Compound, Case, Theory, Remark, Log10 of the prefactor of the reaction from the adsorbed state in s⁻¹ (250 °C), Log10 of the rate constant of the reaction from the adsorbed state in s⁻¹ (250 °C)
bare (110) face of molybdenum, "reaction Mo(NtBu)2(NMe2)2 → Mo(NtBu)(NMe2)2* + NtBu* (Mo(NtBu)2(NMe2)2 = bis(tert-butylimido)bis(dimethylamido)molybdenum) at a full inhibitor layer of butanethiol (bound by BuSH → C4H9S* + ½ H2; 5.9 per nm²), less one molecule per cell,, 1.54 nm² surface unit cell, gas-phase pressure of 10 Pa", transition-state theory on r2SCAN+rVV10, "not checked against measurements; a surface atom is drawn up, over an unknown barrier; from a constrained structure, not a true saddle; its electronic state is in doubt; with estimated vibrations", 9.5, -52.7